Simulation summary

compound & space group & system & measured & theory & remark & calculated band gap [eV] \\
\hline
Pb6Sn2Te3SSe4 & Cm & - & - & evGW@r2SCAN & - & 0.6 \\
Ir2Rh & I4_1/amd, tetragonal & (001) facet, 5.7 Å film & - & LDA & - & 0.0 \\
ordered Y2NBr2.5Cl0.5 & Cm, monoclinic & - & - & HSE06 & - & 2.9 \\
Mn8N & - & (111) film, about 8 Å thick & - & HSE06 & - & 0.0 \\
Na2Li2PbSb2 & - & (10-11) film, about 8 Å thick (on the ordered crystal's own axes), with Cu for the outermost Li & - & HSE06 & - & 0.6 \\
ordered Cd0.75Hg0.25Te & P3m1, trigonal & (11-20) facet, 6.9 Å film & Cd0.75Hg0.25Te (alloy, F-43m): optical gap 1.15 eV (film, electrodeposited as x = 0.72, annealed at 300 C with Hg loss, optical absorption) & LDA & - & 1.7 \\
Sr2Sb2Te & I4/mmm, tetragonal & (101) facet, 8.3 Å film & - & PBEsol & - & 0.1 \\
TaW2Mo4 & I4mm, tetragonal & (110) facet, 11.1 Å film & - & PBEsol & - & 0.0 \\
MgPbSnSe3 & P3m1, trigonal & (11-20) facet, 4.1 Å film & - & HISS & - & 2.8 \\
KLiCu2Cl4 & I222 & (001) surface, 12.0 Å film & - & HISS & - & 4.6 \\
RbAg3Se2 & P-3m1 & - & - & DD-RSH-CAM & - & 3.5 \\
Mg2RuIn & P63/mmc & (0001) surface, 8.3 Å film & - & HSE06 & - & 0.0 \\
ordered YSc2In0.5Ga0.5C & I4/mmm, tetragonal & - & - & HSEsol & - & 0.0 \\
ordered Mg0.25Zn0.75WN2 & C2/m, monoclinic & - & - & GW (G0W0 from r2SCAN) & - & 0.9 \\
L21 TaCo2Ga & - & - & - & r2SCAN & - & 0.0 \\
Sc2Pd3Al & P-3m1, trigonal & - & - & r2SCAN-L & - & 0.0 \\
Co3Zn & R-3m, rhombohedral & (11-20) facet, 5.0 Å film & - & HISS & - & 0.0 \\
ordered Sn0.5Ge0.25Si0.25O2 & P2/m, monoclinic & - & - & PBEsol & - & 1.5 \\
VW5Mo6 & Immm & (001) surface, 19.9 Å film & - & PBEsol & - & 0.0 \\
Pd3C & R-3c & - & - & PBEsol & - & 0.0 \\
Sn4BiP2 & C2/m, monoclinic & - & - & BEEF-vdW & - & 0.0 \\
TlHClBr & Cm, monoclinic & (010) facet, 10.0 Å film & - & HISS & - & 4.8 \\
NiAg7Al8 & Pm-3m, cubic & - & - & r2SCAN & - & 0.0 \\
double perovskite Sr2CuOsO6 & - & - & - & HSE06 & doubtful & 0.7 \\
LaPdGe2 & Cmcm, orthorhombic & (001) facet, 4.4 Å film & - & HISS & - & 0.0 \\
ordered Ta2.5Nb0.5Si2 & P4/m, tetragonal & - & - & WC & - & 0.0 \\
TiNbSi & P-62m, hexagonal & - & - & HSE06 & - & 0.0 \\
Sc3NiAl3Si2 & - & (10-10) film, about 11 Å thick (on the ordered crystal's own axes) & - & HSE06 & - & 0.0 \\
Ca2Pt2In & C2/c, monoclinic & (010) facet, 5.6 Å film & - & HSE06 & - & 0.0 \\
HgSe (mercury selenide) & Pmmn, orthorhombic & (001) facet, 19.2 Å film & bulk HgSe (F-43m): band gap 0.0 eV (zero-gap material) & PBEsol+D3 & - & 0.0 \\
MgTiAu4 & Cmmm, orthorhombic & (010) facet, 17.2 Å film & - & MS-PBEl & - & 0.0 \\
CuIn2Te4 & P-42m, tetragonal & - & - & HSE06 & - & 0.0 \\